DFT results

We ran DFT-HSE06 on barium chromate (BaCrO4) (space group I41/a) (at 10 gigapascals) and found that its volumetric strain is -11.03 %.
When the Au-Pb compound Au2Pb5 (space group R-3m) (at 1 gigapascals) is calculated with DFT-r2SCAN, the volumetric strain is -1.819 %.